First-principles data

Au-Cu-Ag compound Au₃Cu₂Ag [C2/m] / EAM (force field) (remark: doubtful: the cell and its end members may not have kept one structure) / mixing enthalpy with respect to P4/mmm AuCu and P4/mmm AuAg 13.53 meV per atom